Calculated properties

compound	case	functional	Rh-O distance in the transition state (breaking bond) [Å]	C-O distance in the transition state (forming bond) [Å]	magnitude of the transition state's imaginary frequency (rigid slab) [cm-1]	net Bader charge on the adsorbate in the transition state [e]	zero-point correction to the forward barrier [eV]
reaction of adsorbed Rh(acac) with adsorbed O to give adsorbed Rh and adsorbed CH3C(O)2CHC(CH3)O on Rh(100)	acac: acetylacetonate	rev-vdW-DF2	2.81	1.95	237	-1.24	0.03